{"formula": "amorphous indium gallium zinc oxide with an atomic ratio of In:Ga:Zn = 5:1:6", "case": "O atom (bonded to 2 In and 1 Zn; 3.12 Å from the defect) at an O vacancy holding one H (charge -1; as H on metal; the missing O was bonded to 2 In and 1 Ga; nearest metals Ga at 1.6 Å, In at 1.7 Å, In at 2.4 Å, Zn at 3.3 Å and Zn at 3.7 Å)", "xc": "DFT (r2SCAN)", "remark": "not checked against measurements; a learned potential made the glass; it may ionize in a larger cell; metals trap two of the electrons, and in HSE06 such forms are almost never as stable as charge +1; without the cell's charged background, about 0.2 eV higher per unit of positive charge; with the core hole its sign may differ", "initial-state O 1s binding-energy shift (relative to its element's mean in the defect-free film) [eV]": 0.06, "initial-state O 1s binding-energy shift (relative to the same atom without the defect) [eV]": -0.33}
{"formula": "low-density a-InGaZnO4 model with ρ = 5.24 g·cm⁻³", "case": "O atom (neighbours Ga at 1.85 Å (which has 4 O), In at 2.06 Å (4 O), In at 2.10 Å (4 O); 2.82 Å from the defect) at an O vacancy with one H 3.7 Å away (charge -1; as H on metal; the missing O was bonded to 1 In and 2 Zn; the metals nearest to the vacant site are In at 1.7 Å, Zn at 1.8 Å, Zn at 1.9 Å, Zn at 2.5 Å and Zn at 3.2 Å)", "xc": "DFT (r2SCAN)", "remark": "not checked against measurements; a learned potential made the glass; metals trap two of the electrons, and in HSE06 such forms are almost never as stable as charge +1; without the cell's charged background, about 0.2 eV higher per unit of positive charge; with the core hole its sign may differ", "initial-state O 1s binding-energy shift (relative to its element's mean in the defect-free film) [eV]": 0.18, "initial-state O 1s binding-energy shift (relative to the same atom without the defect) [eV]": 0.32}
{"formula": "amorphous indium gallium zinc oxide with an atomic ratio of In:Ga:Zn = 4:2:3", "case": "O atom (bonded to 1 In, 1 Ga and 1 Zn; 3.92 Å from the defect) at an O vacancy holding two H (charge 0; as two H on metals; the missing O was bonded to 1 In, 1 Ga and 2 Zn; nearest metals Ga at 1.6 Å, Zn at 1.9 Å, In at 2.5 Å, Zn at 2.7 Å and Zn at 3.4 Å)", "xc": "DFT (r2SCAN)", "remark": "not checked against measurements; a learned potential made the glass; with the core hole its sign may differ", "initial-state O 1s binding-energy shift (relative to its element's mean in the defect-free film) [eV]": -0.18, "initial-state O 1s binding-energy shift (relative to the same atom without the defect) [eV]": -0.09}
{"formula": "amorphous indium gallium zinc oxide with an atomic ratio of In:Ga:Zn = 2:3:1", "case": "O atom (bonded to 2 In and 1 Ga; 2.53 Å from the defect) at interstitial H (charge +1; as a hydroxyl; nearest metals Ga at 2.4 Å, Ga at 2.5 Å, In at 2.7 Å, Ga at 2.9 Å and Ga at 3.0 Å)", "xc": "DFT (r2SCAN)", "remark": "not checked against measurements; a learned potential made the glass; without the cell's charged background, about 0.2 eV higher per unit of positive charge; with the core hole its sign may differ", "initial-state O 1s binding-energy shift (relative to its element's mean in the defect-free film) [eV]": -0.11, "initial-state O 1s binding-energy shift (relative to the same atom without the defect) [eV]": 0.08}